{"compound": "HgZn2S2Se", "space_group": "Imm2", "method": "PET-OMat-S (machine-learned potential)", "bulk modulus B [GPa]": 58}
{"compound": "Cs2KAlCl6", "space_group": "Fm-3m", "method": "DD-RSH-CAM", "calculated minimum vertical band gap [eV]": 8.098}
{"compound": "WP2", "space_group": "Immm", "method": "GGA-PBEsol", "λ": 0.740, "electron mean free path at room temperature [nm]": 3.474}
{"compound": "InBPSb", "space_group": "R3m", "method": "vdW-DF3-opt1", "enthalpy of formation [eV per atom]": 0.13}